Calculated properties

At the PBEsol level, a (11$\bar{2}$0) slab of Al$_{5}$PAsSb$_{3}$ (#160) (film thickness 4.2 Å) shows a calculated band gap of 1.62 eV.
According to PET-OMAD-S (machine-learned potential), a neutral vacant Ge site in Hg$_{2}$SnGeAs$_{4}$ (#82) (relative to the pure elements, supercell of 32 atoms) has a formation energy of 1.59 eV.